theta-aluminum(III) oxide (#12), vacant aluminum site, charge -1, spin 1, on the Al site with 4 O at a mean 1.77 Å, about C2h symmetry, nucleus: Al with 4 O at 1.75 to 1.80 Å, 4.33 Å from the atom with the most spin, mean of 4 alike by HSE => ²⁷Al nuclear quadrupole coupling constant (NQCC) 5.60 MHz, η_Q 0.70, local spin population from Voronoi analysis 0.000 electrons